Calculated properties

formula	space group	case	functional	remark	ΔE_sub [eV]
Mg2Zn3Ga4	Fmmm	Cd substituting for Ga, 1 in 16	r2SCAN+SOC	doubtful: it includes the strain energy of another functional's geometry	-0.03
rhombohedral BaIrNiCu	R3m	Ag_{Ir}, 1 in every 8 substituted	r2SCAN+rVV10	-	0.43